First-principles data

Ba substituting for K in K2CuNiF6 (I4/mmm) (1 in 6) was studied in r²SCAN, where its largest spin moment on one atom equals 1.739 μB. Within SOGGA, vanadium substituting for Pt (site 2 of 2) in ordered HfPtSe$_{1.5}$Te$_{2.5}$ (P1) (substitution level 1/4) (remark: doubtful: the run may have ended in a false, metastable or unconverged electronic or spin state) is found to have a density of states within about 0.4 eV of the Fermi level of 0.387 states/eV per atom, a net spin moment of the cell of 0.001 μB and a largest spin moment on one atom of 0.002 μB. Within r²SCAN, the neutral point defect La$_\text{i}$ in Al$_{8}$La$_{3}$Sr (Cm) (supercell of 36 atoms) is found to have a density of states within about 0.4 eV of the Fermi level of 0.494 states/eV per atom. The (11-20) surface of BaLaZn2Si2 (P-3m1) (6.4 Å film) was studied in HSE06 (remark: doubtful: it includes the strain energy of another functional's geometry), where its surface energy equals 1.06 J/m2. Within HSE06+D3, an atomically thin sheet of Bi$_{2}$F$_{12}$Mg (P-1) (1 monolayer) is found to have an electron affinity of 7.29 eV. Within HISS+SOC, a (1 0 1)-oriented Hf$_{2}$La$_{2}$O$_{5}$Se$_{2}$ surface (I4/mmm) (t$_{film}$ = 12.0 Å) is found to have an ionization potential of 4.63 eV. Within HSE06, Sb substituting for Si in FeSi (Pm-3m) (1 in 16) is found to have a substitution energy of 4.54 eV. a (11-20)-oriented Ag$_{2}$AuPt surface (R-3m) (t$_{film}$ = 8.4 Å) was studied in PET-OMat-S (machine-learned potential), where its surface energy equals 1.10 J/m2. Bi$_{2}$PbSe$_{2}$Te$_{2}$ (P2/m) was studied in mBEEF (remark: doubtful: it includes the strain energy of another functional's geometry), where its energy of mixing from PbBi2Te4 and PbBi2Se4 in the R-3m structure equals 19.74 meV/atom. AgAu$_{6}$CuSn$_{6}$ (R3) was studied in LDA, where its density of states within about 0.4 eV of the Fermi level equals 0.357 states/eV per atom. Fe2CoAl4 (I4/mmm) was studied in HSE06 (remark: doubtful: the average over energy may be far from the value at the Fermi level itself, and can even change the other way), where its density of states within about 0.4 eV of the Fermi level equals 0.270 states/eV per atom. The point defect Al$_\text{Mo}$ in MoS$_{2}$Te$_{2}$Ti (P-6m2) (substitution level 1/4) was studied in rev-vdW-DF2, where its density of states within about 0.4 eV of the Fermi level equals 0.708 states/eV per atom, its spin polarisation near the Fermi level equals 6.60 %, its net spin moment of the cell equals 0.749 μB and its largest spin moment on one atom equals 0.163 μB.